First-principles data

We ran r2SCAN+rVV10 on P6/mmm NdGa2(10-11) on Fm-3m Mg2Si(111) (remark: this method failed a lab check: work of separation) and found that its work of separation W_sep is 1.29 J/m2.
When P63/mmc Ho(10-10) on a Fm-3m Ir2P(100) substrate is calculated with r2SCAN+rVV10, the work of separation W_sep is 5.05 J/m2, the minimum interfacial distance is 2.59 Å and the contact potential difference is -1.64 eV.
When Fm-3m Pt(111) on a P-3m1 Ag2F(01-11) substrate is calculated with r2SCAN+rVV10, the work of separation W_sep is 2.09 J/m2, the minimum interfacial distance is 2.56 Å and the contact potential difference is 1.10 eV.
When Fm-3m Ag(111) on C2/c LaNbO4(110), fit 3 is calculated with r2SCAN+rVV10 (remark: this method failed a lab check: work of separation), the work of separation W_sep is 0.666 J/m2.
We ran r2SCAN+rVV10 on Fm-3m Al(110) on a Fd-3m CoAl2O4(110) substrate (remark: this method failed a lab check: work of separation) and found that its work of separation W_sep is 1.70 J/m2.
When P6/mmm HfB2(10-11) on F-43m AlAs(110) is calculated with r2SCAN+rVV10 (remark: this method failed a lab check: work of separation), the work of separation W_sep is 1.84 J/m2.
We ran r2SCAN+rVV10 on Cmc21 Rb2Se3(110) on a Cmcm La3TaO7(110) substrate and found that its work of separation W_sep is 0.645 J/m2, its minimum interfacial distance is 2.68 Å and its interface dipole (ID) is -0.484 eV.
When Fm-3m Au(111) on P2/c ScTaO4(110), fit 2 is calculated with r2SCAN+rVV10 (remark: this method failed a lab check: work of separation), the work of separation W_sep is 0.643 J/m2.
We ran r2SCAN+rVV10 on P4/nmm LaOF(001) on a P63/mmc WSe2(0001) substrate and found that its work of separation W_sep is 0.370 J/m2, its minimum interfacial distance is 3.01 Å and its interface dipole (ID) is 0.104 eV.
We ran r2SCAN+rVV10 on P6/mmm ThNi2(10-11) on a C2/m TaSb2(10-1) substrate and found that its work of separation W_sep is 2.18 J/m2, its minimum interfacial distance is 2.44 Å and its contact potential difference is -1.69 eV.
We ran r2SCAN+rVV10 on Cm AlGa3N4(010) [wurtzite (11-20)] on a F-43m BeTe(110) substrate and found that its work of separation W_sep is 0.999 J/m2, its minimum interfacial distance is 1.57 Å and its interface dipole (ID) is -0.000359 eV.
We ran r2SCAN+rVV10 on P63/mmc Ho(0001) on a P-3m1 SrZn2P2(0001) substrate (remark: this method failed a lab check: work of separation) and found that its work of separation W_sep is 2.27 J/m2.